| Crystal | Symmetry | System | observed | Theory | Remark | Result |
|---|---|---|---|---|---|---|
| cadmium silicon diphosphide | I-42d | Bi_Cd, 1 out of 10 | undoped CdSiP2 (chalcopyrite, I-42d): band gap = 2.2 eV (298 K) | HSE | - | computed largest spacing between adjacent energy levels near the Fermi level 0.535 eV; computed energy gap between occupied and unoccupied states 0.113 eV; M_tot per cell 1 μB; largest local spin magnetic moment μ_spin 0.206 μB |
| NbNaK2O4 | I-4 | (1 0 0) slab, 8.6 Å thin film | - | HSE12s | - | ionization potential (IP) 5.74 eV |
| AgY4SeS2 | P2/m | Te_S (site 2 of 2), 1 out of 8 | - | HSE | - | ΔE_sub 1.60 eV |
| VCaF5 | C2/c | O_F (site 3 of 3), 1 out of 20 | - | GGA-PBEsol | - | M_tot per cell 7 μB; largest local spin magnetic moment μ_spin 1.574 μB |
| SrAu2SnSe4 | I222 | (010) surface, 19.7 Å film | - | HSE | - | computed Eg (direct) 1.776 eV |
| W2B2C | Imm2 | - | - | r²SCAN | - | N(E) within ~0.4 eV of EF 0.371 states/eV per atom |
| ZnRh5W4 | P4/mmm | (1 1 0) slab, 3.9 Å thin film | - | r²SCAN | - | nearest-neighbor distance averaged over all atoms 2.557 angstrom; film thickness measured between the outermost atomic centers 2.198 angstrom; shortest interatomic distance 2.505 angstrom |
| Mg2Pb3S4Se | C2/m | neutral Pb vacancy (next to 3 S and 3 Se), 30-atom cell | - | DFT-LDA | - | computed largest spacing between adjacent energy levels near the Fermi level 0.755 eV; computed energy gap between occupied and unoccupied states 0.000 eV |
| Zn3PdSr4 | Pmm2 | Al_Zn (site 3 of 3), 1 out of 12 | - | r²SCAN | - | N(E) within ~0.4 eV of EF 0.662 states/eV per atom |
| Fe2MnSi | Fm-3m | Zn_Mn, 25% Zn doping | - | r²SCAN | - | N(E) within ~0.4 eV of EF 0.565 states/eV per atom; spin polarisation of the electronic states near the Fermi level 82.24 %; M_tot per cell 7.002 μB; largest local spin magnetic moment μ_spin 2.657 μB |
| ScSnO2 | R-3m | (11-20) surface, 9.6 Å film | - | GGA-PBEsol | - | γ_surf 1.10 J/m2 |
| CoPdNi3 | R3m | (11-20) surface, 7.6 Å film | - | DFT-LDA | - | work function φ 4.67 eV |
| Y2RhZn6 | P-3m1 | (11-20) surface, 8.4 Å film | - | DFT-LDA | doubtful: it includes the strain energy of another functional's geometry | γ_surf 1.80 J/m2 |
| Sn2Ge2S3Se5 | - | Ga_Ge (next to 2 S and 4 Se) in a sheet, 1 out of 4 | - | TASK | doubtful | work function φ 6.52 eV |
| In5AlN3As3 | P31m | - | - | SCAN | doubtful: it includes the strain energy of another functional's geometry | heat of formation -0.06 eV atom⁻¹ |
| GaAlNi10As2 | I4/mmm | - | - | MACE-MPA-0 (machine-learned potential) | - | heat of formation -0.32 eV atom⁻¹ |
| Bi2Si2O7 | C2/m | (1 1 0) slab, 5.6 Å thin film | - | HSE | - | computed E_gap 3.91 eV |
| Rh2MgSi | Fm-3m | (1 1 0) slab, 10.5 Å thin film | - | HSE | - | computed E_gap 0.00 eV |
| YRhAl4Ge2 | R-3m | neutral Rh-on-Ge antisite, 32-atom cell | - | HSE | - | N(E) within ~0.4 eV of EF 0.247 states/eV per atom |
| Hg6CdZnS4Te2Se2 | Cm | - | - | Stillinger-Weber (force field) | - | polycrystalline transverse sound velocity 1.718 km/s; Debye characteristic temperature from elastic data 191.1 K |
| VCr4Al | - | (101) film, about 8 Å thick, with Mn for the outermost Cr | - | GGA-PBEsol | doubtful | nearest-neighbor distance averaged over all atoms 2.410 angstrom; geometric thickness (center to center of the outermost atoms) 7.051 angstrom; shortest interatomic distance between a substituted site and the remainder of the film 2.279 angstrom |
| Ni2Ir | I4/mmm | - | - | HSE | - | N(E) within ~0.4 eV of EF 0.883 states/eV per atom |
| barium silicide | P4332 | Cr_Si, 1 out of 16 | - | r2SCAN0 | - | largest local spin magnetic moment μ_spin 4.016 μB |
| ZrLaN2 | R-3m | v_N⁰, 28-atom supercell, elemental reference states | - | HSE | doubtful: it includes the strain energy of another functional's geometry | defect formation enthalpy ΔHf 3.35 eV |